[r2SCAN] ordered Mg₀.₂Cd₀.₈S₀.₆Te₀.₄ [No. 119], (100) slab, slab thickness = 8.6 Å: surface energy σ = 0.37 J/m²
[PBEsol] In₃S₄ [No. 141], Ti_In center (4-fold site), 1 out of 12: ΔE_sub = -1.33 eV
[PBEsol] ordered In₀.₇₅Ga₀.₂₅As [No. 25], neutral Gaᵢ center, calculated in a cell of 32 atoms: calculated gap between the highest occupied and lowest unoccupied levels = 0.000 eV
[WC] Ba₂GaAsP [No. 59], (100) slab, slab thickness = 8.6 Å: CBM depth below vacuum = 2.88 eV
[r2SCAN] IrCo5 [P-62m], (10-10) surface, 3.8 Å film: density of states within about 0.2 eV of the Fermi energy = 0.706 states/eV per atom, near-EF spin polarization = -62.61 %, max. atomic spin moment ms = 2.225 μB
[r2SCAN+D3(BJ)] HfPtS₃Se [No. 6], two-dimensional structure, 1 ML: energy of cleavage = 0.37 J/m²
[HSE06] MnFeGa [I4mm], (110) surface, 3.7 Å film: net magnetization = 2.39 Bohr magnetons per atom
[HSE06] Y2InAlN4 [Pm], neutral In vacancy, 32-atom cell (remark: doubtful): calculated maximum bandgap in the neighbourhood of the Fermi energy = 0.958 eV
[PET-OMAD-S (machine-learned potential)] Sc₄GaC₂Sb [No. 187], neutral V_C center, 32-atom supercell, elemental reference states: defect formation energy = 1.54 eV
[r2SCANh] ZnAl₂GeN₄ [No. 121]: calculated maximum bandgap in the neighbourhood of the Fermi energy = 4.189 eV, calculated gap between the highest occupied and lowest unoccupied levels = 4.189 eV
[r2SCAN] Ir₂CoAl [No. 156], (112̄0) slab, slab thickness = 6.8 Å: density of states within about 0.2 eV of the Fermi energy = 0.841 states/eV per atom, near-EF spin polarization = -7.46 %, max. atomic spin moment ms = 1.952 μB
[r2SCAN] Sr₂Au₄Ge₃As [No. 21], Pb_Ge center (4-fold site), 1 out of 9: unit-cell edge length a = 6.407 Å, lattice parameter b = 6.425 Å, unit-cell parameter c = 10.78 Å, average bond length at the dopant site (4 nearest neighbors) = 2.910 Å, relative change in volume per atom = 2.215 %
[LDA] CoNiB [Fdd2], (010) surface, 6.9 Å film: density of states within about 0.2 eV of the Fermi energy = 1.034 states/eV per atom
[r2SCAN+SOC] Pd₂Sn [No. 62]: density of states within about 0.4 eV of the Fermi energy = 0.332 states/eV per atom
[MACE-MPA-0 (machine-learned potential)] Hf4Ti3N7 [R3m]: bulk modulus B0 = 266 GPa
[HSE06] Co₄NiCu [No. 146], neutral V_Cu center, calculated in a cell of 24 atoms (remark: doubtful: the cells may be in different spin or electronic states, so their differences needn't come from the stated change): density of states within about 0.4 eV of the Fermi energy = 0.252 states/eV per atom, near-EF spin polarization = -17.90 %, cell spin magnetic moment = 34.99 μB, max. atomic spin moment ms = 2.205 μB
[r2SCAN] PtNi₃CuAl₃ [No. 99], Rh_Pt center, 1 out of 4: unit-cell edge length a = 2.898 Å, unit-cell parameter c = 11.52 Å, average bond length at the dopant site (14 nearest neighbors) = 2.727 Å, relative change in volume per atom = -0.409 %
[HISS] Hf₅CrN₆ [No. 10], neutral Nᵢ center, calculated in a cell of 24 atoms (remark: doubtful: the result may have an error that comes from the set-up or the analysis): max. atomic spin moment ms = 2.277 μB
[LDA] Al₃B₅N₅P₃ [No. 8], two-dimensional structure, N = 2 layers (remark: doubtful): E_vac − E_VBM = 5.04 eV
[PBEsol] Au₄InSnSb₂ [No. 139], (100) slab, slab thickness = 5.6 Å (remark: doubtful): density of states within about 0.2 eV of the Fermi energy = 0.567 states/eV per atom
[PBEsol] Ta₂Si [No. 62], (100) slab, slab thickness = 16.8 Å: electron work function = 3.81 eV
[r2SCAN] Y₂Sc₄InN₇ [No. 44], neutral V_Sc center (site 2 of 4), 28-atom supercell, elemental reference states: defect formation energy = 10.02 eV
[PBEsol+DMFT] Mo₃VS₄Te₄ [No. 44], neutral Te_Mo center (3-fold site), calculated in a cell of 24 atoms: max. long-lived d moment (PM state) = 0.361 μB, max. d-shell μ_inst = 1.886 μB
[B1WC] ordered Sc₂Te₀.₅Se₂.₅ [No. 5]: calculated band gap Eg = 1.77 eV
[r2SCAN+D3(BJ)-ATM] Cu₂GeSe₃ [No. 36], (010) slab, slab thickness = 10.1 Å: E_vac − E_VBM = 4.94 eV
[HSE06] In₂Ga₅P₂As₅ [No. 8], neutral In_As center (site 1 of 5), 42-atom supercell, elemental reference states (remark: doubtful: it includes the strain energy of another functional's geometry): defect formation energy = 3.34 eV
[HSEsol] Y₄BSe₃ [No. 65]: Debye temperature from elastic constants = 379.2 K
[PBEsol] Ti3Si [Pm-3n], neutral O interstitial, 32-atom cell, Si-rich: defect formation energy = -3.69 eV
[HSE06] SnSi3 [Pm], neutral Si vacancy (site 9 of 9), 24-atom cell, Si-rich (remark: doubtful: it includes the strain energy of another functional's geometry): defect formation energy = 1.11 eV
[LDA] Co2FeSi [Pm-3m]: net magnetization = 1.17 Bohr magnetons per atom; vs experimental value: Co2FeSi (full Heusler, Fm-3m): saturation moment per atom 1.48 μB
[HSE06] La₂Cu₃GaGe₄ [No. 115], Pb_Ge center (site 1 of 3), 1 out of 16: density of states within about 0.4 eV of the Fermi energy = 0.186 states/eV per atom
[HISS] Cs₂SrSn₂Se₄ [No. 12], (010) slab, slab thickness = 8.5 Å (remark: doubtful: the cells may differ in a second way, such as a distortion that only some of them made, so their differences needn't come from the stated change): calculated smallest direct gap = 2.091 eV